With HSE06 hybrid DFT, we obtain for molybdenum substituting for aluminum (Mo(Al)) in alpha-aluminum oxide (charge +2, spin 1/2, about C1 symmetry, nucleus: Al with 6 O at 1.80 to 2.06 Å, 2.89 Å from the atom with the most spin) a ²⁷Al CQ of -3.30 MHz, an EFG asymmetry parameter η of 0.31, a N↑ − N↓ in the atom's Voronoi cell of 0.004 electrons, an atomic s spin population ρs (PAW sphere) of 0.002 electrons and a local p-channel spin population (PAW-sphere projection) of 0.001 electrons.

Calculations on the yttrium–yttrium complex (Y(Al)–Y(Al)) in w-aluminum nitride (charge -1, spin 1/2, about Cs symmetry, nucleus: Al with 4 N at 1.79 to 1.92 Å, 3.28 Å from the atom with the most spin) with HSE06 hybrid DFT (remark: the sign means little, as η is near 1) yield a ²⁷Al CQ of 4.68 MHz and an EFG asymmetry parameter η of 0.90.